Calculated properties

an isolated pair of neutral Ni and Nb atoms, lowest electronic state found, relative to the separate atoms / scalar-relativistic ωB97M-V (remark: not checked against measurements) / interaction energy (0.6 Å apart): 1005.0 eV / interaction energy (0.7 Å apart): 539.6 eV / interaction energy (0.8 Å apart): 301.4 eV / interaction energy (0.9 Å apart): 175.6 eV / interaction energy (1 Å apart): 104.9 eV / interaction energy (1.1 Å apart): 62.90 eV
C migration toward the Co/Si-terminated (100) face of CoSi from just beneath it, 1.3 C atoms/nm², from the lowest-energy site at a depth of 2.15–4.3 Å to the lowest-energy site within 2.15 Å below the surface / r2SCAN+rVV10 on rescaled rev-vdW-DF2 geometries (remark: not checked against measurements; the slab may have a lower magnetic state) / overall barrier (without zero-point energy): 0.37 eV